Computed values

CaWO4(101)/ScAlN2(010) [wurtzite (10-10)] heterojunction | r2SCAN+rVV10 with HSE06 band edges | hole barrier from CaWO4 into ScAlN2 -3.34 eV | electron barrier from ScAlN2 into CaWO4 -1.97 eV